Computed values

wurtzite GaN [P63mc] was studied in PET-OMat-S (machine-learned potential), where its bulk modulus equals 171 GPa. In experiments on it, the bulk modulus is 204 GPa (300 K).
ordered Cd$_{0.5}$Zn$_{0.5}$Al$_{2}$O$_{4}$ [F-43m, no. 216] was studied in PBEsol, where its bulk modulus equals 194 GPa.
TiSiO$_{4}$ [Pnc2, no. 30] was studied in rigid-ion Morse (force field) (remark: doubtful: it relaxed to a cell whose proportions differ from the given one's by over 8%), where its bulk modulus equals 174 GPa.
Ba$_{3}$PbMn$_{4}$O$_{12}$ [P-3m1, no. 164] was studied in PET-OMat-S (machine-learned potential) (remark: not the ground state), where its bulk modulus equals 109 GPa.
Within SevenNet-l3i5 (machine-learned potential), SrFI [P6$_{3}$/mmc, no. 194] is found to have a bulk modulus of 36 GPa.
Within AM05, Pb$_{3}$S$_{2}$Se [P-3m1, no. 164] is found to have a bulk modulus of 54 GPa.
Within PBE, GaSb [P6$_{3}$mc, no. 186] (at the lattice parameters of InSb) is found to have a bulk modulus of 15 GPa. Experimentally, unstrained GaSb (zincblende, F-43m) has a bulk modulus of 56.3 GPa.
RhCuAl$_{4}$ [P4/mmm, no. 123] was studied in PET-OMat-S (machine-learned potential), where its bulk modulus equals 108 GPa.
AuCuSn$_{8}$ [C222, no. 21] was studied in PET-OMat-S (machine-learned potential), where its bulk modulus equals 47 GPa.
Pb$_{2}$Ga [I4/mmm, no. 139] was studied in MACE-MPA-0 (machine-learned potential), where its bulk modulus equals 41 GPa.
Within MACE-MPA-0 (machine-learned potential), Ti$_{2}$CoAl [P4/mmm, no. 123] is found to have a bulk modulus of 138 GPa.
Ti2Pt2GeSi [P-4m2] was studied in PBEsol, where its bulk modulus equals 174 GPa.